monoclinic HfO2, Tc on the Hf site, charge 0, spin 3/2, about C1 symmetry, nucleus: Hf with 7 O at 2.04 to 2.22 Å, 3.17 Å from the atom with the most spin by HSE06 → site spin magnetisation (Voronoi-cell integration) 0.002 electrons, site-projected net spin of s character (PAW sphere) 0.001 electrons, PAW-sphere p spin population of the atom 0.001 electrons, d-projected spin magnetization within the atom's PAW sphere 0.001 electrons
zinc blende SiC, Pt on the Si site, 3C polytype, charge -1, spin 3/2, about Td symmetry, nucleus: Pt with 4 C at 2.07 Å, part of the defect and with the most spin by r²SCAN on HSE06 geometries → site spin magnetisation (Voronoi-cell integration) 0.801 electrons
gallium phosphide GaP, Tc on the Ga site, charge -1, spin 1/2, about C3v symmetry, nucleus: P with 1 Tc at 2.29 Å and 3 Ga at 2.34 to 2.37 Å, 2.29 Å from the atom with the most spin, mean of 3 alike by r²SCAN on HSE06 geometries → site spin magnetisation (Voronoi-cell integration) 0.028 electrons
gallium nitride GaN, Sr on the Ga site, charge +1, spin 1, about Cs symmetry, nucleus: Sr with 5 N at 2.30 to 3.00 Å, part of the defect, 2.34 Å from the atom with the most spin by PBEsol on HSE06 geometries → site spin magnetisation (Voronoi-cell integration) 0.076 electrons
hafnium zirconium oxide HfZrO4 (Pc, #7), Mg on the Hf site adjacent to Si on the Hf site, polar orthorhombic phase, Hf and Zr in alternate (001) planes, charge -1, spin 1/2, about C1 symmetry, nucleus: Hf with 7 O at 2.08 to 2.22 Å, 3.51 Å from the atom with the most spin by PBEsol on HSE06 geometries (remark: this charge is never the stable one) → site spin magnetisation (Voronoi-cell integration) -0.001 electrons
aluminum nitride AlN, Si on the Al site adjacent to Zr on the Al site, charge 0, spin 1, about C1 symmetry, nucleus: Zr with 5 N at 2.12 to 2.67 Å, part of the defect and with the most spin by r²SCAN on HSE06 geometries → site spin magnetisation (Voronoi-cell integration) 1.038 electrons
cubic Y2O3, Bi on the Y site, charge +1, spin 1/2, on the Y site with 6 O at a mean 2.28 Å, about S6 symmetry, nucleus: Y with 6 O at 2.28 to 2.30 Å, 5.31 Å from the atom with the most spin, mean of 6 alike by DD-PBE0 on HSE06 geometries (remark: this charge is never the stable one) → site spin magnetisation (Voronoi-cell integration) 0.000 electrons
diamond-cubic Ge (Fd-3m), Ag on Ge's site, at the measured lattice, charge -2, spin 1/2, about Cs symmetry, nucleus: Ge with 4 Ge at 2.44 to 2.45 Å, 3.99 Å from the atom with the most spin, mean of 3 alike by HSE06 (remark: probably depends on the cell's size; sensitive to the k-mesh) → site spin magnetisation (Voronoi-cell integration) 0.021 electrons, site-projected net spin of s character (PAW sphere) 0.002 electrons, PAW-sphere p spin population of the atom 0.011 electrons, d-projected spin magnetization within the atom's PAW sphere 0.001 electrons
indium phosphide InP, Cd on the In site adjacent to Cd on the In site, charge -1, spin 1/2, about C2v symmetry, nucleus: In with 4 P at 2.54 to 2.57 Å, 4.88 Å from the atom with the most spin, mean of 4 alike by HSE06 (remark: probably depends on the cell's size) → site spin magnetisation (Voronoi-cell integration) -0.002 electrons, site-projected net spin of s character (PAW sphere) -0.001 electrons, PAW-sphere p spin population of the atom -0.003 electrons, d-projected spin magnetization within the atom's PAW sphere 0.002 electrons
θ-Al2O3 (C2/m, #12), Hf on the Al site adjacent to a H interstitial defect, charge -1, spin 1/2, on the Al site with 6 O at a mean 1.93 Å, about Cs symmetry, nucleus: Hf with 1 H at 1.96 Å and 6 O at 2.03 to 2.30 Å, part of the defect and with the most spin by r²SCAN on HSE06 geometries → site spin magnetisation (Voronoi-cell integration) 0.347 electrons
rutile SnO2 (P42/mnm, #136), Cu on the Sn site, charge 0, spin 3/2, about C2v symmetry, nucleus: Sn with 6 O at 2.05 to 2.08 Å, 3.69 Å from the atom with the most spin, mean of 4 alike by HSE06 (remark: the ground state is unsure) → site spin magnetisation (Voronoi-cell integration) 0.001 electrons, site-projected net spin of s character (PAW sphere) -0.001 electrons, PAW-sphere p spin population of the atom 0.001 electrons, d-projected spin magnetization within the atom's PAW sphere 0.003 electrons, f-electron spin density integrated over the atomic PAW sphere 0.001 electrons
rutile TiO2, Ga on the Ti site adjacent to an O-site vacancy, charge 0, spin 1/2, about C1 symmetry, nucleus: Ti with 6 O at 1.86 to 2.03 Å, 2.83 Å from the atom with the most spin by r²SCAN on HSE06 geometries (remark: the defect's images may have set the spin's place) → site spin magnetisation (Voronoi-cell integration) 0.116 electrons
beta-Si3N4 (P63/m), Tc on Si's site, charge +1, spin 1, about Cs symmetry, nucleus: Si with 4 N at 1.72 to 1.75 Å, 3.09 Å from the atom with the most spin, mean of 2 alike by HSE06 → site spin magnetisation (Voronoi-cell integration) 0.011 electrons, site-projected net spin of s character (PAW sphere) 0.002 electrons, PAW-sphere p spin population of the atom 0.003 electrons, d-projected spin magnetization within the atom's PAW sphere 0.004 electrons
c-BN, C on the N site adjacent to C on the N site, charge +1, spin 1/2, about C2v symmetry, nucleus: C with 3 B at 1.57 to 1.59 Å, part of the defect and with the most spin, mean of 2 alike by r²SCAN on HSE06 geometries → site spin magnetisation (Voronoi-cell integration) 0.128 electrons
Si, substitutional In adjacent to a Co interstitial defect, charge 0, spin 1, about C3v symmetry, nucleus: In with 4 Si at 2.47 to 2.59 Å and 1 Co at 2.57 Å, part of the defect, 2.57 Å from the atom with the most spin by DD-PBE0 on HSE06 geometries → site spin magnetisation (Voronoi-cell integration) 0.071 electrons
zinc blende SiGe, Ag on the Si site, an ordered alloy, charge 0, spin 1/2, about Cs symmetry, nucleus: Si with 4 Ge at 2.38 to 2.40 Å, 4.67 Å from the atom with the most spin, mean of 2 alike by r²SCAN on HSE06 geometries (remark: not the lowest state that a search found; not HSE06's ground state; may be spin-contaminated; sensitive to the k-mesh) → site spin magnetisation (Voronoi-cell integration) 0.033 electrons
InGaZnO4 (P2/m), Li on Zn's site next to Zn on Ga's site, Ga and Zn ordered in rows, charge +1, spin 3/2, about C1 symmetry, nucleus: Zn with 5 O at 1.94 to 2.20 Å, part of the defect, 5.18 Å from the atom with the most spin by HSE06 → site spin magnetisation (Voronoi-cell integration) -0.004 electrons, site-projected net spin of s character (PAW sphere) -0.007 electrons, PAW-sphere p spin population of the atom -0.010 electrons, d-projected spin magnetization within the atom's PAW sphere 0.012 electrons
zinc-blende GaAs (F-43m), interstitial Ta, charge +2, spin 3/2, about Td symmetry, nucleus: Ga with 4 As at 2.37 to 2.54 Å and 1 Ta at 2.68 Å, 2.68 Å from the atom with the most spin, mean of 4 alike by HSE06 → site spin magnetisation (Voronoi-cell integration) 0.054 electrons, site-projected net spin of s character (PAW sphere) -0.006 electrons, d-projected spin magnetization within the atom's PAW sphere 0.035 electrons
cubic C (Fd-3m, #227), substitutional Na, charge -1, spin 1, about C2v symmetry, nucleus: C with 3 C at 1.47 Å and 1 Na at 1.93 Å, 3.09 Å from the atom with the most spin, mean of 2 alike by r²SCAN on HSE06 geometries → site spin magnetisation (Voronoi-cell integration) 0.122 electrons
m-ZrO2, Se on the O site, charge -1, spin 1/2, on the O site with 3 Zr at a mean 2.09 Å, about C1 symmetry, nucleus: Zr with 6 O at 2.14 to 2.27 Å and 1 Se at 2.49 Å, with the most spin by r²SCAN on HSE06 geometries → site spin magnetisation (Voronoi-cell integration) 0.338 electrons
A-type La2O3, Ti on the La site, charge +2, spin 1/2, about Cs symmetry, nucleus: La with 7 O at 2.35 to 2.83 Å, 4.98 Å from the atom with the most spin, mean of 2 alike by HSE06 → site spin magnetisation (Voronoi-cell integration) 0.000 electrons